| Crystal | Symmetry | System | Theory | Remark | Result |
|---|---|---|---|---|---|
| Y2SnC | R-3m | - | r²SCAN | - | density of states within about 0.4 eV of the Fermi level 0.270 states/eV per atom |
| orthorhombic Ga2IrLa5 | No. 55 | - | HSE06 | - | density of states within about 0.4 eV of the Fermi level 0.790 states/eV per atom |
| rhombohedral Cu3GeMg2 | No. 166 | neutral B interstitial, 24-atom cell | mBEEF | - | density of states within about 0.4 eV of the Fermi level 0.237 states/eV per atom |
| tetragonal BIr2Zn2 | No. 127 | neutral Zn monovacancy, 40-atom cell | r²SCAN | - | density of states within about 0.4 eV of the Fermi level 0.316 states/eV per atom |
| rhombohedral O6SbSr3 | No. 148 | Hf replacing Sr (site 1 of 2), 1 in 12 | PBEsol | - | density of states within about 0.4 eV of the Fermi level 0.588 states/eV per atom |
| trigonal Co2Hf3Zn3 | No. 157 | - | HSE06 | - | density of states within about 0.4 eV of the Fermi level 0.465 states/eV per atom |
| tetragonal CuGaZr4 | No. 97 | neutral Ga antisite on the Zr site, 24-atom cell | HSE12s | - | density of states within about 0.4 eV of the Fermi level 0.760 states/eV per atom |
| HfZr2Pd | P4/mmm | neutral Hf vacancy, 32-atom cell | r²SCAN | - | density of states within about 0.4 eV of the Fermi level 0.942 states/eV per atom |
| Ta2Au | P-1 | - | HSE12s | - | density of states within about 0.4 eV of the Fermi level 0.626 states/eV per atom |
| monoclinic Ag3Al2Zn4 | No. 12 | neutral Ag monovacancy (next to 2 Ag, 4 Al and 6 Zn), 36-atom cell | HSE03 | - | density of states within about 0.4 eV of the Fermi level 0.288 states/eV per atom |
| orthorhombic Al6Fe | No. 63 | - | r²SCAN | - | density of states within about 0.4 eV of the Fermi level 0.307 states/eV per atom |
| Pd6BiO8 | Fm-3m | - | MS1 | - | density of states within about 0.4 eV of the Fermi level 0.208 states/eV per atom |
| TaNb2VN4 | P3m1 | neutral Nb vacancy (site 2 of 2), 32-atom cell | HSE06 | - | density of states within about 0.4 eV of the Fermi level 0.160 states/eV per atom |
| trigonal AuGa3Ge2La3 | No. 157 | Zn replacing Au, 1 in 6 | HSE06 | doubtful: the cells may differ in a second way, such as a distortion that only some of them made, so their differences needn't come from the stated change | density of states within about 0.4 eV of the Fermi level 0.348 states/eV per atom |
| trigonal In2Pd3PtY2 | No. 156 | - | PBEsol | - | density of states within about 0.4 eV of the Fermi level 0.541 states/eV per atom |
| orthorhombic O5RuW | No. 51 | - | HSEsol | doubtful: the average over energy may be far from the value at the Fermi level itself, and can even change the other way | density of states within about 0.4 eV of the Fermi level 0.126 states/eV per atom |
| tetragonal CuGa2Te4 | No. 111 | Sb replacing Te, 1 in 16 | HSE06 | - | density of states within about 0.4 eV of the Fermi level 0.311 states/eV per atom |
| Zr2AgS4 | I41/amd | - | optB86b-vdW | - | density of states within about 0.4 eV of the Fermi level 0.406 states/eV per atom |
| tetragonal RuSi3Th | No. 107 | neutral Ru antisite on the Th site, 25-atom cell | PBEsol | - | density of states within about 0.4 eV of the Fermi level 0.389 states/eV per atom |
| tetragonal IrPd3Sc4 | No. 123 | Ag replacing Pd (14-fold site), 1 in 12 | HSE06 | - | density of states within about 0.4 eV of the Fermi level 0.468 states/eV per atom |
| Y2BiO2 | I4/mmm | Cr substituting for Bi, 1 in 5 | r²SCAN | doubtful: the average over energy may be far from the value at the Fermi level itself, and can even change the other way | density of states within about 0.4 eV of the Fermi level 0.104 states/eV per atom; spin polarisation near the Fermi level 59.22 % |
| orthorhombic AlLa5Ni2 | No. 69 | Fe replacing Ni, 1 in 8 | LDA | - | density of states within about 0.4 eV of the Fermi level 1.074 states/eV per atom |
| cubic InOSr3 | No. 221 | Ga replacing In, 1 in 8 | PBEsol | - | density of states within about 0.4 eV of the Fermi level 0.668 states/eV per atom |
| HfPd6Al | P4/mmm | - | r²SCAN+rVV10 | - | density of states within about 0.4 eV of the Fermi level 0.409 states/eV per atom |
| cubic Hf3NZr | No. 221 | P replacing N, 1 in 8 | PBEsol | - | density of states within about 0.4 eV of the Fermi level 0.812 states/eV per atom |
| VSnPt2Se8 | P2/m | Nb substituting for Sn, 1 in 4 | r²SCAN+rVV10 | doubtful: the cells may differ in a second way, such as a distortion that only some of them made, so their differences needn't come from the stated change | density of states within about 0.4 eV of the Fermi level 0.313 states/eV per atom; spin polarisation near the Fermi level 41.88 %; net spin moment of the cell 6.519 μB; largest spin moment on one atom 1.729 μB |
| BaLa8Ir4 | C2/m | - | r²SCAN | - | density of states within about 0.4 eV of the Fermi level 0.882 states/eV per atom |
| rhombohedral Ag2Al4Ga | No. 166 | Cd replacing Ag, 1 in 8 | r²SCAN | - | density of states within about 0.4 eV of the Fermi level 0.306 states/eV per atom |
| monoclinic C2TaZr2 | No. 15 | neutral interstitial Zr, 30-atom cell | r²SCAN | - | density of states within about 0.4 eV of the Fermi level 0.351 states/eV per atom |
| AuZn5 | P-62m | - | r²SCAN | - | density of states within about 0.4 eV of the Fermi level 0.167 states/eV per atom |
| TaWMoSi6 | I4mm | neutral Ta-on-W antisite, 36-atom cell | r²SCAN+SOC | - | density of states within about 0.4 eV of the Fermi level 0.205 states/eV per atom |
| LuRhSn | P31m | neutral Lu-on-Rh antisite (next to 6 Lu and 3 Sn), 27-atom cell | r²SCAN+SOC | - | density of states within about 0.4 eV of the Fermi level 0.459 states/eV per atom |